When an unsupported nanowire of diameter 2.05 nm with its axis along [0001], made of molybdenum monophosphide (MoP) (space group P-6m2, hexagonal) (wire stoichiometry Mo37P36, 73 atoms in the 1D unit cell) is calculated with RPBE on rescaled r2SCAN geometries (remark: functionals differ widely on its moments; its moments gain little, and may vanish with more k-points), the largest atomic magnetic moment is 0.00 μB.

When a freestanding (111) thin film (t = 3 nm) of nickel (Ni) (space group Fm-3m, cubic) (15-atomic-layer-thick film) is calculated with RPBE on rescaled PBEsol geometries, the largest atomic magnetic moment is 0.71 μB, the lowest atomic magnetic moment (negative if opposed to the largest) is 0.66 μB and the net sum of the atomic magnetic moments (per 15-atom cell) is 10.13 μB.